Computed values

YMn6Ge6 in P6/mmm, As substituting for Ge (site 2 of 3), 16.7% As; DFT-LDA; DOS near E_F (about ±0.4 eV) 0.689 states/eV per atom; spin polarisation of the electronic states near the Fermi level 1.66 %; total spin magnetic moment of the cell 10.97 μB; maximum local spin moment 1.892 μB
ScPd3Au3 in R-3, (10-11) slab, d_slab = 11.8 Å; r2SCAN+SOC (remark: doubtful: it includes the strain energy of another functional's geometry); surface energy per unit area 1.39 J/m²
Ti8In in I4/mmm, (100) slab, d_slab = 13.3 Å; r2SCAN+D3(BJ)-ATM (remark: doubtful: it includes the strain energy of another functional's geometry); surface energy per unit area 2.50 J/m²
RbK2IrH6 in Fm-3m, neutral H vacancy, 30-atom cell, from the pure elements; MACE-MPA-0 (machine-learned potential); E_form 1.16 eV
ordered W0.5Mo1.5C in P2, neutral point defect Vac_C (site 4 of 4), supercell size: 24 atoms, reference: pure elements; DFT (PBEsol); E_form 1.11 eV
Pt8Ni in I4/mmm, (100) slab, d_slab = 16.5 Å; DFT (PBEsol); net spin moment 0.21 Bohr magnetons per atom
Cd3ZnSe2Te2 in R3m, neutral Cd vacancy (next to 3 Se and 1 Te), 32-atom cell; HSE06 hybrid DFT (remark: doubtful: the run may have ended in a false, metastable or unconverged electronic or spin state); calculated E_gap (HOMO-LUMO) 0.000 eV
Pt3Ni7 in Pmm2; PET-OMat-S (machine-learned potential); G_H 79.75 GPa; Hill Young's modulus E_H 212.3 GPa; ν_VRH 0.331; longitudinal wave speed c_L in a polycrystal 4.868 km s⁻¹; transverse elastic wave velocity in the polycrystal 2.444 km s⁻¹; Debye temperature (elastic) 352.7 K
Hf4AlP in I422; r2SCAN meta-GGA; formation energy per atom -0.76 eV/atom
D019 Ti3Sn in P63/mmc, Ni substituting for Sn, 1 in 6; DFT (PBEsol); energy of substitution 1.45 eV
NbRhCu4 in F-43m, point defect Fe_Rh, site fraction 1/4; vdW-DF2; DOS near E_F (about ±0.4 eV) 0.496 states/eV per atom; spin polarisation of the electronic states near the Fermi level -16.03 %; total spin magnetic moment of the cell 1.086 μB; maximum local spin moment 2.193 μB
Cr2GaC in R-3m, (11-20) slab, d_slab = 5.7 Å; HSE06 hybrid DFT; DOS near E_F (about ±0.2 eV) 0.217 states/eV per atom; spin polarisation of the electronic states near the Fermi level -11.32 %; maximum local spin moment 2.686 μB
Ti3Ge in Cmcm, (110) slab, d_slab = 10.0 Å; DFT (PBEsol); surface energy per unit area 2.26 J/m²
Y2Pt2Sn in P4/mbm; r2SCAN meta-GGA; a-axis lattice constant 7.733 angstrom; c 3.668 angstrom; mass density 10.40 g/cm3; ⟨d_NN⟩ 2.880 angstrom; smallest interatomic separation 2.825 angstrom
HfTi2Te6 in P-31m; r2SCAN-L (remark: doubtful: it includes the strain energy of another functional's geometry); excess enthalpy over a mechanical mixture of P-3m1 TiTe2 and P-3m1 HfTe2 9.333 meV per atom
K2V2HF3Cl4 in Fmmm; DFT (PBEsol); mass density 2.737 g/cm3; ⟨d_NN⟩ 2.238 angstrom; a-axis lattice constant 7.519 angstrom; unit-cell parameter b 7.631 angstrom; c 16.07 angstrom; average distance between F and its 2 nearest neighbours 1.920 angstrom
PbSiO3 in Pm-3m; vdW-DF; longitudinal wave speed c_L in a polycrystal 6.130 km s⁻¹; transverse elastic wave velocity in the polycrystal 3.545 km s⁻¹; Debye temperature (elastic) 526.9 K
CsBr2 in I4/mmm, (110) slab, d_slab = 6.9 Å; WC; surface energy per unit area 0.10 J/m²
Sr2Pd3Ge in R-3m, neutral Sr vacancy, 24-atom cell; r2SCAN meta-GGA; DOS near E_F (about ±0.4 eV) 0.332 states/eV per atom
Ta5VRhNi in Pmm2; AM05; DOS near E_F (about ±0.4 eV) 0.881 states/eV per atom
SrSnS2 in P21/m, (100) slab, d_slab = 4.2 Å; DFT (PBEsol); ionization potential (IP) 4.50 eV
AuO in P21/c, (110) slab, d_slab = 10.9 Å; r2SCAN+D3(BJ); WF 6.44 eV
BeZnTe2 in Pna21, (010) slab, d_slab = 8.2 Å; DFT (PBEsol); ionization potential (IP) 5.45 eV
Sc3Sb2S in P-3m1, (11-20) surface, 3.9 Å film; r2SCAN+SOC (remark: doubtful: it includes the strain energy of another functional's geometry); surface energy per unit area 0.87 J/m²
Pt3Cu2In in C2/m; r2SCAN+SOC; DOS near E_F (about ±0.4 eV) 0.391 states/eV per atom
Ta2PdAl3 in P63/mmc, neutral point defect Al_Pd, supercell size: 36 atoms, reference: pure elements; r2SCAN+SOC (remark: doubtful: it includes the strain energy of another functional's geometry); E_form 1.25 eV
CoGa2 in Fddd, (010) slab, d_slab = 4.3 Å; r2SCAN meta-GGA; surface energy per unit area 1.45 J/m²
ScBiS2 in P1, neutral point defect Vac_S (site 4 of 4), 32 atoms/cell; r2SCAN meta-GGA; mean radial displacement of the defect's first coordination shell (positive outward) 0.359 angstrom
VMoSiGe3 in Cm; r2SCAN meta-GGA; formation energy per atom -0.15 eV/atom
ordered Ga0.2Al0.8As in I-4m2, (100) slab, d_slab = 6.0 Å; DFT-LDA; ionization potential (IP) 5.37 eV
Y3Ru2Ni in P4/mmm; r2SCAN meta-GGA; calculated bandgap 0.00 eV
MgLaSn in I4/mmm, (100) slab, d_slab = 9.1 Å; DFT-LDA (remark: doubtful: it includes the strain energy of another functional's geometry); surface energy per unit area 1.15 J/m²